Calculated properties

crystal & system & theory & remark & gas-phase-referenced Cl 2p3/2 CLS (Me2AlCl, Cl bonded to Al) [eV] & initial-state part of the Cl 2p3/2 shift (relative to Cl bonded to Al in gaseous AlMe2Cl) [eV] & final-state (screening) part of the Cl 2p3/2 shift (relative to Cl bonded to Al in gaseous AlMe2Cl) [eV] \\
\hline
monoclinic HfO$_2$($\bar{1}$11) fluorinated to 18.3 F atoms/nm² & Cl atom (bonded to Al, and to Hf of the surface) of intact adsorbed AlMe2Cl, 0.76 nm⁻² coverage & r2SCAN ΔSCF on r2SCAN+rVV10 geometries & not checked against measurements; the surface is metastable, as it has a lower form; a bond of the surface opens & -0.08 & 1.36 & -1.44 \\